According to DFT-r2SCAN, TaZn2Ga (No. 139) has a net magnetic moment μ of 0.00 Bohr magnetons per atom.
According to DFT-r2SCAN, Ni11Ir24Sb (Pmmm) (remark: the magnetic order is undecided) has a net magnetic moment μ of 0.04 Bohr magnetons per atom.
At the r²SCAN+U level, Al3TiO6 (No. 1) shows a net magnetic moment μ of 0.00 Bohr magnetons per atom.
According to DFT-HSE06, Cs2SiP2 (No. 72) has a net magnetic moment μ of 0.00 Bohr magnetons per atom.
At the DFT-r2SCAN level, Sc3Zr4Hg4B12 (No. 164) shows a net magnetic moment μ of 0.00 Bohr magnetons per atom.
According to DFT-r2SCAN, Ta12C11Sb (No. 164) has a net magnetic moment μ of 0.00 Bohr magnetons per atom.
According to DFT-r2SCAN, Ca6HfS8 (Fm-3m) has a net magnetic moment μ of 0.00 Bohr magnetons per atom.
According to DFT-r2SCAN, Ni3RhPt2 (No. 12) has a net magnetic moment μ of 0.59 Bohr magnetons per atom.
According to DFT-r2SCAN, MgAl2GeP4 (No. 82) has a net magnetic moment μ of 0.00 Bohr magnetons per atom.
According to DFT-r2SCAN, Sr13Bi6O4 (P4mm) has a net magnetic moment μ of 0.00 Bohr magnetons per atom.
According to DFT-PBEsol, Pr2Y3Pt2Bi (I-42m) (remark: 4f moments left out) has a net magnetic moment μ of 0.00 Bohr magnetons per atom.
At the DFT-r2SCAN level, Co2O3 (Fddd) shows a net magnetic moment μ of 0.00 Bohr magnetons per atom.